AlCl on the Al/Ni-terminated (110) surface of NiAl was studied in rev-vdW-DF2, where its shortest bond from adsorbate Al to surface Ni equals 2.35 Å, its shortest bond from adsorbate Al to surface Al equals 2.79 Å and its Al-Cl bond length within the adsorbate equals 2.10 Å.